## P-4m2 Si$_{3}$Ge with 3.8×10²⁰ Tl atoms/cm³ occupying 3.12% of the Ge positions, ordered alloy host at its undoped r2SCAN lattice constants, with a periodic neutral impurity array
r2SCAN results
remark: not checked against measurements
(E$_{VBM}$ − E$_{F}$)_SOC − (E$_{VBM}$ − E$_{F}$)_noSOC for the rigid-band pristine host with the same number of holes: 0.036 eV

## Si (Fd-3m) with Be on 1.56% of the Si sites (7.7×10²⁰ cm⁻³), periodic array of neutral dopants, at the undoped r2SCAN lattice
r2SCAN results
remark: not checked against measurements
(E$_{VBM}$ − E$_{F}$)_SOC − (E$_{VBM}$ − E$_{F}$)_noSOC for the rigid-band pristine host with the same number of holes: 0.015 eV

## SiGe (F-43m) with V replacing 1.56% of the Si atoms (3.7×10²⁰ cm⁻³), ordered alloy host at its undoped r2SCAN lattice constants, with a periodic neutral impurity array
r2SCAN results
remark: not checked against measurements
(E$_{VBM}$ − E$_{F}$)_SOC − (E$_{VBM}$ − E$_{F}$)_noSOC for the rigid-band pristine host with the same number of holes: 0.053 eV

## ZnO in the P63mc structure containing 5.9×10²⁰ arsenic impurities per cubic centimeter on 1.39% of the zinc lattice positions, periodic array of neutral dopants, at the undoped r2SCAN lattice, site symmetry m
r2SCAN results
remark: not checked against measurements; another form is close in energy, and other methods may prefer it
SOC correction to E$_{F}$ − E$_{C}$ in a rigid-band model of the pristine host at equal electron density: 0.000 eV